First-principles data

Task: estimate the r²SCAN+rVV10 result for the etch step (*O)2Si(OH)2 + HF(g) → (*O)2SiF(OH) + H2O(g) (HF replacing OH, with a neighbouring group of the surface as the proton's relay) on amorphous SiO2 surface bearing 4.1 OH per square nanometre (at a site where one Si atom starts bonded to O at 1.60, O at 1.63, O at 1.64, O at 1.64 Å, 1.45 nm² cell) (remark: not checked against measurements; a better way to the gas may need less; one patch of a glass that a learned potential made; one site of one small amorphous model; the surface is metastable, as it has a lower form).
Answer: product desorption energy 0.32 eV

Task: estimate the r²SCAN+rVV10 result for the etch step (*Si)2(*SiF)Si• + PF5(g) → (*Si)2(*SiF)SiF + PF4(g) (the dangling bond taking F from PF5) on (2×1)-reconstructed Si(100) carrying one F on every dimer atom (1.18 nm² cell) (remark: not checked against measurements; includes a rearrangement after desorption; its electronic state is in doubt).
Answer: product desorption energy -0.41 eV

Q: What does r²SCAN+rVV10 give for the etch step *HfF5 + *O + HF(g) + H2O(g) → *HfF5-F + *O-H + H2O(g) (HF splitting its H-F bond over HfF5 and O, with H2O as the proton's relay) on a-HfO2 with 6.7 F/nm² (at a site where one Hf atom starts bonded to F at 1.89, F at 2.06, F at 2.09, F at 2.15, F at 2.16, O at 1.96 Å, 1.19 nm² cell) (remark: not checked against measurements; a better way to the gas may need less; one patch of a glass that a learned potential made; one site of one small amorphous model; the surface is metastable, as it has a lower form)?
A: The product desorption energy is 1.00 eV.